The neutral phosphorus vacancy (V_P) in CsZn4P2As (P4/mmm, #123) (32 atoms per supercell) was studied in HSE, where its theoretical HOMO-LUMO gap equals 0.000 eV and its largest atomic spin magnetic moment equals 0.068 μB.
The (010) face of Y2Cu2O5 (C2/m, #12) (film 7.8 angstroms in thickness) was studied in r²SCAN, where its ionisation energy equals 4.37 eV.
Within GGA-PBEsol, a zirconium substitutional on niobium (Zr_Nb) (next to 12 Nb, 1 Pd and 1 W) in Nb6WPd (I4/mmm, #139) (1 of 24 replaced) is found to have a substitutional energy of 0.29 eV.
FrKCl2 (R-3m) was studied in HLE16, where its mean electronic dielectric constant ε_∞ equals 2.013, its zero-frequency electronic refractive index (directional average) equals 1.419 and its extraordinary minus ordinary refractive index equals 0.005.
Within r²SCAN+rVV10, Si substituting for Al (next to 3 P and 1 Sb) in Al5PAsSb3 (R3m) (1 in 20) (remark: doubtful: the moment doesn't fit the electron count, so bands are partly filled on this k-mesh) is found to have a net spin magnetic moment per cell of 0.556 μB and a largest atomic spin magnetic moment of 0.120 μB.
A chromium substitutional on yttrium (Cr_Y) in YB6 (Pm-3m, #221) (1 of 4 replaced) was studied in GGA-PBEsol, where its mean density of states in a window of roughly ±0.4 eV centred on E_F equals 0.151 states/eV per atom, its spin polarization P close to the Fermi level equals -1.23 %, its net spin magnetic moment per cell equals 2.85 μB and its largest atomic spin magnetic moment equals 2.929 μB.
The neutral antimony vacancy (V_Sb) (next to 4 In) in In2Al3As3Sb2 (Imm2, #44) (50-atom supercell, referenced to the pure elements) was studied in r²SCAN, where its ΔE_f equals 1.22 eV.
The neutral carbon vacancy (V_C) (site 1 of 4) in SnSi3C2Ge2 (P3m1, #156) (48 atoms per supercell) was studied in HSE, where its mean density of states in a window of roughly ±0.4 eV centred on E_F equals 0.147 states/eV per atom.
A beryllium substitutional on tin (Be_Sn) in Ruddlesden-Popper Ba2SnO4 (1 of 5 replaced) was studied in GGA-PBEsol, where its net spin magnetic moment per cell equals 2 μB and its largest atomic spin magnetic moment equals 0.372 μB.
BeCdZnTe3 (P3m1) was studied in GGA-PBEsol (remark: doubtful), where its mean electronic dielectric constant ε_∞ equals 8.564 and its zero-frequency electronic refractive index (directional average) equals 2.926.
Within HSE, the (11-20) face of HfPd4Al3 (R-3m, #166) (film 8.8 angstroms in thickness) is found to have a vacuum work function of 4.47 eV.
The neutral zirconium vacancy (V_Zr) (site 2 of 3) in Zr5Ru (P4/mmm, #123) (24 atoms per supercell) was studied in r²SCAN+SOC, where its mean density of states in a window of roughly ±0.4 eV centred on E_F equals 1.095 states/eV per atom.